Computed values

r2SCAN predicts that ZrCu2Zn3 (P6/mmm) has a volume per atom of 14.5 A^3/atom.

r2SCAN predicts that a (0001) slab of rhombohedral AlSiS (R-3m) has an ionisation energy of 4.80 eV.

r2SCAN+rVV10 predicts that orthorhombic GaAsO4 (C222_1) has a magnetic moment per atom of 0.00 Bohr magnetons per atom.

PBEsol gives monoclinic Hf11Ti35VSi (Pm) a density of 7.28 g/cm³, an energy above the convex hull of competing phases of 61 meV per atom and a density of states at the Fermi level of 1.03 per eV per atom.

a learned potential, on slabs that it relaxed and DFT didn't gives rhombohedral Na8HfSi6O18 (R-3m) a ⟨γ⟩_Wulff (MLIP-relaxed slabs, not DFT-relaxed) of 1.43 J m-2, a fractional contribution of the dominant facet family to the Wulff surface area, using MLFF-relaxed rather than DFT-relaxed slabs of 64 %, a flatness of the Wulff polyhedron based on surface slabs relaxed only with a machine-learned force field of 1.31, an elongation of the Wulff polyhedron based on surface slabs relaxed by a machine-learned force field instead of DFT of 1 and a sphericity Ψ of the Wulff construction from slabs optimized with a machine-learned interatomic potential and not with DFT of 0.93.

r2SCAN predicts that a (1 1 1) slab of half-Heusler LiGaSn has a surface energy γ of 0.82 J m-2.

r2SCAN gives a (0001) slab of trigonal Ni4SiTe7 (P3m1) (slab: large) a r²SCAN ΔE_ads(H) of -0.20 eV.

r2SCAN predicts that CdBeTe2 (P-4m2) has a density of 5.48 g/cm³, an energy above the convex hull of competing phases of 62 meV per atom and an energy of cohesion of 2.81 eV per atom.

r2SCAN predicts that monoclinic LiPtRhO4 (P2/m) has a density of 7.58 g/cm³, an energy above the convex hull of competing phases of 106 meV per atom and an energy of cohesion of 4.47 eV per atom.

r2SCAN+rVV10 predicts that orthorhombic K2Hg3S4 (Pbcn) has a density of 5.72 g/cm³, an energy above the convex hull of competing phases of -26 meV per atom and an energy of cohesion of 2.52 eV per atom. Measurements on K2Hg3S4 (phase not stated) find a density of 5.68 g/cm³ (orthorhombic, X-ray density).

r2SCAN predicts that Cu2HgSiSe4 (I-42m) has a density of 6.19 g/cm³, an energy above the convex hull of competing phases of -4 meV per atom and an energy of cohesion of 3.23 eV per atom. As measured, Cu2HgSiSe4 (wurtz-stannite, Pmn21) has a density of 6.248 g/cm³ (300 K, X-ray).

HSE06 gives CsTbHgSe3 (Cmcm) (remark: 4f levels left out) a theoretical band gap of 2.33 eV.

r2SCAN gives a (0 1 1) slab of orthorhombic Ti3ZnO (Cmcm) a surface energy γ of 2.08 J m-2.

r2SCAN predicts that monoclinic Ba2Sn3O8 (C2/m) has a magnetic moment per atom of 0.00 Bohr magnetons per atom.

r2SCAN+rVV10 predicts that hexagonal LiSrAs (P6_3/mmc) has a magnetic moment per atom of 0.00 Bohr magnetons per atom.

r2SCAN+rVV10 gives tetragonal BeCdSn2As4 (I-42m) a modulus of elasticity in shear of 35 GPa and a Young's modulus E of 89 GPa.

r2SCAN+U gives Ni4OF6 (P-1) a density of 4.97 g/cm³.

r2SCAN gives tetragonal CoNi2Ir5 (P-4m2) a heat of formation of 0.03 eV per atom.

r2SCAN predicts that triclinic K4Ta2Se9 (P-1) has an energy above the convex hull of competing phases of 20 meV per atom.

r2SCAN+U gives orthorhombic KNi2AlO6 (Cmcm) a heat of formation of -1.68 eV per atom.

r2SCAN+rVV10 predicts that tetragonal La5Sb2Te2 (I4/mmm) has a magnetic moment per atom of 0.00 Bohr magnetons per atom.

the single-layer tool (HSE06, on r2SCAN+rVV10's structure) gives triclinic Sr2Pb6La4V5S22 (P-1) (orbitals: La Pb S Sr V) a free-standing single-layer band gap calculated with the HSE06 hybrid functional of 0.81 eV.

r2SCAN predicts that orthorhombic Mn2Pt5Cu (Cmmm) has a magnetic moment per atom of 1.11 Bohr magnetons per atom.

r2SCAN predicts that trigonal Hf5BN3 (P3m1) has a Young's modulus E of 356 GPa.

DD-r2SCANH with spin-orbit coupling gives Li6SrMg4Si2Te2Se2 (R-3m) a theoretical band gap of 1.37 eV.

HSE06 predicts that Mg4Rh2CuAgSb4 (Pc) has a theoretical band gap of 0.00 eV.

r2SCAN predicts that RhSi (P63/mmc) has a density of 7.45 g/cm³, an energy above the convex hull of competing phases of 192 meV per atom, an energy of cohesion of 5.71 eV per atom and a density of states at the Fermi level of 0.34 per eV per atom. Experiment gives RhSi (cubic, P213) a density of 8.513 g/cm³.

an optimally tuned hybrid (PBE-based, with a spin-orbit correction) gives orthorhombic BaTeI (Immm) an excess of the minimum direct energy gap over Eg as predicted by the optimally tuned hybrid of 0.24 eV.

r2SCAN predicts that a (1 0 1) slab of monoclinic Lu2Sc3O7 (C2/m) has a work function Φ of 3.38 eV.

r2SCAN gives Rb2K2Bi2Si2O7(CO3)2 (C2) (remark: or more) a hole effective mass in the heaviest direction of 50 m₀.

r2SCAN gives the (21-30) surface of Hf5BSb3 (P63/mcm) a work function Φ of 4.16 eV.

r2SCAN+rVV10 predicts that monoclinic SbPS3 (P2_1/c) has a heat of formation of -0.23 eV per atom.